Crystal	Symmetry	Case	Method	Remark	Result
C	Fd-3m	Mg-Be pair (MgC–BeC), charge -1, spin 1/2, about Cs symmetry, nucleus: C with 4 C at 1.49 to 1.55 Å, 1.49 Å from the atom with the most spin	r2SCAN on HSE06 geometries	in a test radical the isotropic part was over 25% off the all-electron value	isotropic ¹³C hyperfine coupling a -16.3 MHz; axial ¹³C hyperfine coupling b (A∥ = a + 2b) 1.02 MHz
4H-SiC	P6_3mc	Ir substitutional on Si (IrSi), 4H polytype, charge -1, spin 1, on the hexagonal site of Si, about Cs symmetry, nucleus: C with 3 Si at 1.84 Å and 1 Ir at 2.08 Å, 2.08 Å from the atom with the most spin	PBEsol on HSE06 geometries	the ground state is unsure	isotropic ¹³C hyperfine coupling a 11.0 MHz; axial ¹³C hyperfine coupling b (A∥ = a + 2b) 5.08 MHz; net spin on the atom (in its Voronoi cell) 0.151 electrons